Crystal & Symmetry & Case & Functional & Remark & Result \\
\hline
hexagonal La2O3 & P-3m1 & Ni on La's site, in the growth that favours it most, with chemical potentials relative to the elements of -1.12 eV for Ni and -7.03 eV for La & r2SCAN with HSE06 band edges & not checked against measurements & E$_f$(q = -3, E$_F$ = E$_{VBM}$) 11.49 eV; defect formation energy with E$_F$ halfway between the VBM and CBM 1.36 eV \\
an N dangling bond (backed by three Ga) near the interface of Si3N4 on the polar faces of GaN & - & 0.8 Å into the GaN from interface 2, the N face, (000-1), of GaN against Si3N4, total charge 0, reaction: N• + H2 → N-H + H & RPBE & one path at one site in one model; the released atom ends up bonded, not free; the reactants have a lower arrangement; not checked against measurements & E$_{IS}$ relative to neutral DB + H$_2$(g) 0.77 eV \\
free pair of neutral tantalum and iridium atoms & - & lowest electronic state found, classical scattering by the repulsive part of the potential, Ta striking Ir at rest, by laboratory energy & scalar-relativistic r2SCAN & not checked against measurements & nuclear stopping cross section at 194 eV 489 eV Å²; nuclear stopping cross section at 582 eV 1020 eV Å²; nuclear stopping cross section at 1941 eV 2080 eV Å²; nuclear stopping cross section at 5824 eV 3720 eV Å² \\
amorphous InGaZnO4 of low density (5.53 g/cm³) & - & In atom (with a share of the trapped electrons; neighbours O at 2.15, 2.22, 2.32 and 2.33 Å; nearest metal In at 2.92 Å; 2.92 Å from the defect) at interstitial H (charge -1; as a hydroxyl; nearest metals In at 2.5 Å, In at 2.7 Å, Zn at 2.7 Å, In at 2.7 Å and In at 2.9 Å) & HSE06 on r2SCAN geometries & such values missed their lab check, which had only other elements; a learned potential made the glass; metals trap two of the electrons, and in HSE06 such forms are almost never as stable as charge +1; includes a lasting rearrangement of the glass & C_Q (e²qQ/h) of ¹¹⁵In -284 MHz; EFG asymmetry parameter η 0.26 \\
surface reaction cyclo[CH$_2$CH$_2$CH$_2$CH$_2$CH$_2$CH$_2$CH$_2$CH$_2$]* → cyclo[CH$_2$CH$_2$CH$_2$CH$_2$CH$_2$CH$_2$CH$_2$CH]* + H* on a θ-CuAl$_2$(001) surface terminated by Al & - & - & RPBE//rev-vdW-DF2 & the reactant is unbound in this method, so this means little & activation energy (E$_a$) relative to the adsorbed reactant state 1.68 eV \\
bare CoSi2(111), ending in a Si-Co-Si trilayer & - & surface Co atom (bonded to 7 Si, and to O of the adsorbate; 0.5 Å below the adsorbate-free surface's top heavy atom) beside intact adsorbed OH, coverage 0.91 per nm² & RPBE ΔSCF on r2SCAN+rVV10 geometries & its lab check passed, but had no case like this; its calibration, in a metal, may not carry over & Co 2p3/2 core-electron binding energy (CEBE) from E$_F$ on a scale anchored to one measured line 778.25 eV \\
amorphous In2O3 & - & 108 O atoms, defect-free, quenched sample 1 & DFT (r2SCAN) & not checked against measurements; a learned potential made the glass & mean initial-state 1s binding energy of the 36 O atoms bound to 3 In minus that of all O atoms -0.23 eV; mean initial-state 1s binding energy of the 72 O atoms bound to 4 In minus that of all O atoms 0.11 eV \\
gas-phase dissociative ionization e⁻ + GaMe2Et → GaMeEt⁺ + CH3 + 2 e⁻ & - & - & r2SCAN-D4//ωB97X-D3(BJ) & not checked against measurements & thermochemical reaction threshold ΔE(0 K) 8.89 eV \\